We ran DD-RSH-CAM with spin-orbit coupling on Sr2Mg(BO3)2 [C2/m] and found that its calculated smallest vertical gap relative to the band gap Eg, both from DD-RSH-CAM is 0.00 eV.

When triclinic W17IrZn18N36(11-1) surface [P1] is calculated with r²SCAN, the surface energy per unit area is 1.8 J/m^2.

We ran r²SCAN on trigonal Zn4Ni3Li2(0001) surface [P-3m1] (NSP calculation) and found that its surface energy per unit area is 1.2 J/m^2.

When orthorhombic NiCu2TeO6(110) surface [I212121] is calculated with r2SCAN+U, the surface energy per unit area is 1.1 J/m^2.

We ran r²SCAN on monoclinic Ir5Co3 [C2/c] and found that its ΔEf is 0.0 eV per atom.

We ran r2SCAN+rVV10 on cubic Sc3YO6 [Ia-3] and found that its ρ is 4.24 g/cm³, its signed distance to the hull of all other phases (positive above) is 32 meV atom⁻¹ and its atomisation energy per atom is 7.29 eV per atom.

We ran HSE06 on tetragonal AgNaO [I4/mmm] and found that its calculated band gap is 2.4 eV.

We ran GGA-PBEsol on TaO [Pm-3m] and found that its ⟨γ⟩_Wulff is 2.049 J/m^2, its percentage of total facet area from the dominant form in the equilibrium morphology is 51 %, its flatness of the equilibrium crystal shape is 1, its elongation of the Wulff shape is 1, its sphericity of the Wulff shape is 0.92 and its 5 nm particle formation energy is -1.864 eV per atom.

When hexagonal titanium(II) selenide [P-6m2] is calculated with r2SCAN+rVV10, the ΔEf is -1.3 eV per atom. Measurements on TiSe (phase not stated) find a formation enthalpy of -222 kJ/mol (298.15 K, provisional value, uncertainty 42 kJ/mol, phase homogeneity range uncertain, calorimetry).

When NiPd2 [I4/mmm] is calculated with r²SCAN, the shear modulus is 72 GPa and the elastic modulus is 192 GPa.

When rocksaline WMgN2 is calculated with r²SCAN, the magnetization M is 0.0 μB/atom.

When Hf15MoO32 [P1] is calculated with r²SCAN (remark: the magnetic order is undecided), the maximum local moment m_max is 1.08 Bohr magnetons, the μ0M is 0.04 T and the energy advantage of parallel spin alignment over the best alternative arrangement is 0.0 meV per magnetic atom.